According to r2SCAN meta-GGA, Sb1 Sc4 Se1 Te2 (I4/mmm, tetragonal) has a volume of 24.4 Å³ per atom.

According to DFT (PBEsol), Mo2 U1 (Cmcm, orthorhombic) has a volume of 17.9 Å³ per atom.

According to PET-OMat-S (machine-learned potential), Ti5 W2 (I4/mmm, tetragonal) has a volume of 16.9 Å³ per atom.

According to LAK, Mn1 Ni3 S4 (P-43m, cubic) has a volume of 17.6 Å³ per atom.

According to r2SCAN meta-GGA, Ag2 Cr1 Cu2 Te4 (C2/m, monoclinic) has a volume of 22.6 Å³ per atom.

At the DFT (PBEsol) level, Hf1 Mg2 Pb1 (P4/mmm, tetragonal) shows a volume of 21.4 Å³ per atom.

According to MS-B86bl, Sr2PtIn3Ga4 (P-4m2) has a volume of 23.6 Å³ per atom.

At the MACE-MPA-0 (machine-learned potential) level, Gd1 Sc1 Si1 (I4/mmm, tetragonal) shows a volume of 23.1 Å³ per atom.